Compound; Space group; Case; Theory; Remark; Si-29 contact hyperfine constant [MHz]; b(²⁹Si) (A∥ = a + 2b) [MHz]
diamond cubic Si; Fd-3m; Au on Si's site next to Te on Si's site, charge +1, spin 1, about C3v symmetry, nucleus: Si with 4 Si at 2.34 to 2.36 Å, 5.79 Å from the atom with the most spin, mean of 3 alike; hybrid DFT (HSE06); "the ground state is unsure; the isotropic part lacks core polarization"; -5.82; -1.49
3C-SiC; F-43m, cubic; B replacing Si paired with B replacing C (B_Si–B_C), 3C polytype, charge -1, spin 1/2, about C3v symmetry, nucleus: Si with 3 C at 1.89 to 1.92 Å and 1 B at 1.93 Å, 1.93 Å from the atom with the most spin, mean of 3 alike; PBEsol on HSE06 geometries; the isotropic part lacks core polarization; 8.62; -1.11